compound, space group, case, lab value, method, remark, result
AgAlAs2P2, No. 5, at 0.5 GPa, -, DFT-PBEsol, doubtful, ε∞ (isotropic average) 15.34; long-wavelength index of refraction (isotropic average) 3.917
BaSnTi2O6, No. 25, -, -, DFT-PBEsol, doubtful, ε∞ (isotropic average) 6.820; long-wavelength index of refraction (isotropic average) 2.611
aluminum nitride (AlN), No. 216, -, "electronic permittivity = 4.2 (zinc blende); AlN (wurtzite, P63mc): refractive index = 2.15 (300 K, infrared)", DFT (LDA), -, ε∞ (isotropic average) 4.487; long-wavelength index of refraction (isotropic average) 2.118; Δn (ne − no) 0.000
corundum-type In2O3, R-3c, -, In2O3 (Ia-3): electronic permittivity = 3.95, DFT-PBEsol, doubtful, ε∞ (isotropic average) 5.137